Simulation summary

Q: What does PBEsol give for the (110) cubic ZnTe surface (film thickness 6.4 Å)?
A: The mean distance to the nearest neighbour is 2.589 Å, the distance between the film's outermost nuclei is 4.656 Å and the shortest distance between two atoms is 2.576 Å.

Task: estimate the SevenNet-0+D3(BJ) (machine-learned potential) result for a neutral Se antisite on the Te site (site 1 of 2) in a sheet of Al8Te4SeS3 (32 atoms per supercell, pure elements as reference).
Answer: formation energy -1.27 eV